Compound & Symmetry & System & Functional & Remark & Polycrystalline longitudinal sound velocity [km/s] & Transverse sound velocity v$_t$ of the polycrystalline aggregate [km/s] & θ$_D$ from the mean sound velocity [K] & measured \\
\hline
GeMg$_2$Se$_4$ & Fd$\bar{3}$m, #227 & - & GGA-PBEsol & - & 4.435 & 2.212 & 260.4 & - \\
KPN2 & Fd-3m & - & PET-MAD-S 1.6+D3(BJ) (machine-learned potential) & - & 10.24 & 5.969 & 846.6 & - \\
Cu$_7$Nb & Fm$\bar{3}$m, #225 & - & HSE & doubtful & 4.574 & 2.195 & 311.3 & - \\
CaCoS$_6$Sr$_2$ & P2$_1$/c, #14 & at the lattice parameters of Sr$_2$CaIrS$_6$ & GGA-PBEsol & - & 4.503 & 2.324 & 277.4 & - \\
CdCu$_7$ & Fm$\bar{3}$m, #225 & - & PET-OMAD-S (machine-learned potential) & - & 4.641 & 2.262 & 327.0 & - \\
BaO$_3$Ta & Pm$\bar{3}$m, #221 & - & PET-MAD-S 1.6 (machine-learned potential) & - & 5.895 & 3.346 & 463.5 & - \\
S$_3$SeSnV & Ima2, #46 & - & GGA-PBEsol & - & 3.884 & 2.229 & 264.2 & - \\
half-Heusler PtSnTi & - & - & MACE-MPA-0 (machine-learned potential) & - & 4.440 & 2.204 & 270.7 & - \\
ZrIrCo4 & F-43m & - & PET-OMat-S (machine-learned potential) & - & 5.144 & 2.641 & 374.6 & - \\
InNY$_3$ & Pm$\bar{3}$m, #221 & - & r²SCAN & - & 5.606 & 3.441 & 402.0 & - \\
Co$_2$Pd$_3$RuSi$_3$ & Amm2, #38 & - & GGA-PBEsol & - & 5.764 & 2.706 & 388.2 & - \\
Co$_2$FePd & P4/nmm, #129 & - & LDA & - & 5.907 & 2.931 & 434.7 & - \\
AuCu3-type Al$_3$Pu & - & - & MACE-MPA-0 (machine-learned potential) & not the ground state & 4.754 & 2.960 & 360.9 & - \\
IrRe$_3$ & Pm$\bar{3}$m, #221 & at the lattice parameters of Mn$_3$Ir & r²SCAN & - & 5.369 & 3.066 & 410.6 & - \\
Cu$_6$MnNi$_5$ & Immm, #71 & - & GGA-PBEsol & - & 5.535 & 2.756 & 414.1 & - \\
FeHfMnRh & F$\bar{4}$3m, #216 & - & PET-OMat-S (machine-learned potential) & doubtful: the cell is unstable against strain in DFT & 4.497 & 2.264 & 309.4 & - \\
PbPt$_7$ & Fm$\bar{3}$m, #225 & at the lattice parameters of Pt$_7$Ge & PET-OMAD-S (machine-learned potential) & - & 4.376 & 1.775 & 242.8 & - \\
Mn3Si & Pm-3n & - & r²SCAN & doubtful & 7.402 & 3.039 & 455.8 & - \\
Ti3VMo4Pd4 & P-1 & - & GGA-PBEsol & - & 5.876 & 3.031 & 410.5 & - \\
MgYAu2 & Amm2 & - & r²SCAN & - & 3.434 & 1.579 & 189.4 & - \\
AlMn$_2$Zn & P4/mmm, #123 & - & GGA-PBEsol & - & 6.057 & 3.472 & 491.8 & - \\
GaNb$_6$Ni & Pm$\bar{3}$, #200 & - & SevenNet-0 (machine-learned potential) & - & 5.146 & 2.236 & 292.2 & - \\
MnFe4Pt3Pd4 & Pmmm & on the lattice of MnFe4Pt3Ni4 & GGA-PBEsol & - & 5.954 & 3.030 & 439.5 & - \\
Pd2NiGa & P4/mmm & - & GGA-PBEsol & - & 5.026 & 2.368 & 334.9 & - \\
MoCr4Mg & F-43m & - & PET-OMat-S (machine-learned potential) & - & 6.707 & 3.607 & 505.3 & - \\
Pd$_4$RuTa & F$\bar{4}$3m, #216 & at the lattice parameters of TaRuNi$_4$ & SevenNet-0 (machine-learned potential) & - & 6.642 & 2.033 & 299.1 & - \\
CdNi$_3$ & I4/mmm, #139 & at the lattice parameters of Ni$_3$Ga & r²SCAN & - & 6.112 & 2.637 & 398.1 & - \\
Rh$_7$Zn & Fm$\bar{3}$m, #225 & - & GFN1-xTB (tight binding) & - & 4.907 & 2.660 & 366.1 & - \\
HgTe & F$\bar{4}$3m, #216 & - & MACE-MPA-0 (machine-learned potential) & - & 2.796 & 1.406 & 140.8 & longitudinal speed of sound = 2.76 km/s (298 K), Debye temperature = 142 K (zinc blende, from elastic constants) \\
Al5P2AsSb2 & P1 & - & PET-OMAD-S (machine-learned potential) & - & 5.568 & 3.097 & 355.8 & - \\
HfMgPd$_2$ & Fm$\bar{3}$m, #225 & - & SevenNet-0 (machine-learned potential) & - & 3.804 & 1.212 & 158.6 & - \\
Hf$_3$Pt & Pm$\bar{3}$n, #223 & - & MACE-MPA-0 (machine-learned potential) & - & 3.268 & 1.230 & 153.8 & - \\